DFT results

1. trigonal Au<sub>3</sub>Ca<sub>2</sub>In<sub>2</sub>Pd in P3m1, no. 156: HSE06 E<sub>f</sub> -0.67 eV atom⁻¹
2. cubic MoRb4S4 in P-43m: PBEsol volume 32.0 Å³ per atom